At the r²SCAN on r²SCAN+rVV10 geometries level, a vacuum-separated Hf₀.₅Zr₀.₅O₂ (111) slab containing 5 cation layers and constructed from the monoclinic structure (space group P21/c) (alternating Hf and Zr planes, 4 O replaced by NH per 49 Å² cell on each surface) (remark: not checked against measurements; sensitive to the arrangement of H) shows a magnitude of the difference between its faces' vacuum levels of 0.03 eV. According to r²SCAN ΔSCF, Mg on Zn's site next to a vacancy of Ga in InGaZnO4 (P2/m) (Ga and Zn ordered in rows, charge -3, atom: Mg with 5 O at 1.96 to 2.06 Å, part of the defect) (remark: such values missed their lab check, which had only other elements; the frozen core may make Mg's shifts 10 to 20% too large) has a core-level Mg 2p binding-energy shift (relative to Mg on Zn's site at charge 0) of -1.38 eV, an initial-state part of the Mg 2p shift (relative to Mg on Zn's site at charge 0) of -1.38 eV and a final-state (screening) part of the Mg 2p shift (relative to Mg on Zn's site at charge 0) of 0.00 eV. According to r²SCAN-D4/SMD//B3LYP-D4, the aqueous-phase oxidation of the silicon–germanium bond in SiH₂(GeH₃)-GeH₃ (a model cluster for SiGe) using H₂O₂ as the oxidant along with NH₃ (3 extra explicit H2O, preassociated etchant at 1 mol/L, multistep oxidation) (remark: this method missed its lab check) has a Gibbs energy of the reactant complex relative to the separated reactants (25 °C) of 28.4 kJ/mol, a Gibbs energy of the first transition state relative to the separated reactants (Si-O forms, 25 °C) of 55.4 kJ/mol, a Gibbs energy of the intermediate relative to the separated reactants (adduct, 25 °C) of 42.6 kJ/mol, a Gibbs energy of the second transition state relative to the separated reactants (Ge-O forms, Si-Ge breaks, O-O breaks and 2 H transfers, 25 °C) of 53.1 kJ/mol and a Gibbs energy of the product complex relative to the separated reactants (25 °C) of -388.1 kJ/mol. According to r²SCAN, missing O atom near the interface of amorphous SiO₂ with amorphous InGaZnO₄ (5.9 Å into the amorphous SiO2 from interface 2, total charge +1, reaction: Si-H-Si → Si-Si + H on a nearby anion) (remark: one path at one site in one model; not checked against measurements) has a forward barrier of 2.23 eV, a reverse barrier of 1.82 eV and a reaction energy (final less initial state) of 0.41 eV.